rev-vdW-DF2 run on bare rutile SnO2(110), ordered monolayer of the thiol C10H5F17S (R-SH → RS* + H*, R = 1H,1H,2H,2H-perfluorodecyl, H* on a surface anion), 2.33 molecules per nm², 1 per cell (remark: this kind of calculation missed its lab check; sensitive to the slab's thickness; such tilts were far too large) finished: polar angle of the tail axis measured from the substrate normal = 54 deg
rev-vdW-DF2 run on bare Ir(111), ordered monolayer of the alkyne C6H10 (R-C≡CH → RCC* + ½ H2, R = butyl), 5.24 molecules per nm², 1 per cell (remark: this kind of calculation missed its lab check; such tilts were far too large) finished: polar angle of the tail axis measured from the substrate normal = 12 deg